First-principles data

With DFT-HSE06, we obtain for Li2PdIn (space group F-43m) (remark: not checked against measurements) a product ρλ of resistivity and mean free path (constant mean free path) of 8.94 ×10⁻¹⁶ Ω m². With r2SCAN + SOC, we obtain for Zr5ZnSb3 (space group P63/mcm) (r2SCAN structure) a product ρλ of resistivity and mean free path (constant mean free path, along a) of 31.8 ×10⁻¹⁶ Ω m², a product ρλ of resistivity and mean free path (constant mean free path, along c) of 26.0 ×10⁻¹⁶ Ω m² and a product ρλ of resistivity and mean free path (constant mean free path, from the conductivity's mean over directions) of 29.6 ×10⁻¹⁶ Ω m². Calculations on B2 GaRh (space group Pm3̄m, #221) (cell and coordinates from the r²SCAN meta-GGA) with LAK yield a product ρλ of resistivity and mean free path (constant mean free path) of 14.8 ×10⁻¹⁶ Ω m². With r2SCAN + SOC, we obtain for Pt₂SnY (space group P6₃/mmc, #194) (cell and coordinates from the r²SCAN meta-GGA) a product ρλ of resistivity and mean free path (constant mean free path, along a) of 12.7 ×10⁻¹⁶ Ω m², a product ρλ of resistivity and mean free path (constant mean free path, along c) of 31.8 ×10⁻¹⁶ Ω m² and a product ρλ of resistivity and mean free path (constant mean free path, from the conductivity's mean over directions) of 15.9 ×10⁻¹⁶ Ω m².